Simulation summary

We ran DFT-PBE on ZnSnSi2O7 [C2] and found that its V/N is 11.7 Å3/atom.
When ordered Cd0.4Zn0.6Se0.8Te0.2 [Imm2] is calculated with DFT-PBE, the theoretical band gap E_g is 0.47 eV.
When potassium lutetium sulfide (KLuS2) [R-3m] is calculated with DFT-PBEsol, the directional harmonic mean hole mass ⟨1/m_h*⟩⁻¹ is 0.473 m_e.
When WAl5 [P6322] is calculated with PET-OMat-S (machine-learned potential), the formation energy is -0.15 eV per atom.
When cubic CsMnF3 [Pm-3m] (on the lattice of CsCdF3) is calculated with PET-OMat-S (machine-learned potential), the longitudinal sound velocity v_l (polycrystalline) is 3.752 km/s, the S-wave velocity of the polycrystalline material is 2.179 km/s and the elastic Debye temperature θ_D is 269.8 K.
When BaPbTi2O6 [Pmm2] ([001]–[010] shear strain: +4.5%) is calculated with SCAN, the theoretical band gap E_g is 2.50 eV.
When MgLa6In [P4/mmm] is calculated with DFT-r2SCAN, the density of states N(E) averaged over approximately E_F ± 0.2 eV is 1.284 states/eV per atom.
When spinel zinc gallium oxide [Fd-3m] (+3.6% strain applied along the [111] axis) is calculated with DFT-PBE, the theoretical band gap E_g is 2.34 eV.
We ran DFT-PBE on Ti12BCSi4 [P-62m] (-1.6% biaxial strain in the (0001) plane) and found that its length of lattice vector a is 6.650 Å, its unit cell dimension c is 6.660 Å, its mass per unit volume is 4.619 g/cm3, its mean distance to the closest neighbouring atom is 2.464 Å, its shortest Si–X distance (X in the first shell) is 2.597 Å and its longest Si–neighbour distance in the first coordination sphere is 2.634 Å.
We ran PET-OMat-S (machine-learned potential) on ordered In0.5Ga0.5N [P3m1] and found that its lowest zone-center optical phonon frequency (negative if imaginary) is 111.1 cm-1.
We ran DFT-PBEsol on MnCoNi6 [P4/mmm] (under biaxial strain of -0.8% in the (001) plane) and found that its V/N is 10.6 Å3/atom.
When NbTiO4 [Cmmm] is calculated with DFT-PBE, the length of lattice vector a is 6.683 Å, the lattice parameter b is 6.822 Å, the unit cell dimension c is 2.987 Å, the mass per unit volume is 4.994 g/cm3 and the mean distance to the closest neighbouring atom is 2.005 Å.